## Bi4NiCoO8 (space group P4/n, tetragonal)
r2SCAN+U results
ΔH_f: -1.29 eV atom⁻¹

## CsF2 (space group I4/mmm, tetragonal)
r2SCAN results
ΔH_f: -2.01 eV atom⁻¹